Computed values

Crystal & Space group & System & Theory & Remark & Hole mass (harmonic mean over directions) [m_e] \\
\hline
Ta2O5 & Cmmm, #65 & uniaxially strained by -3% along [100] & DFT (PBE) & doubtful & 2.305 \\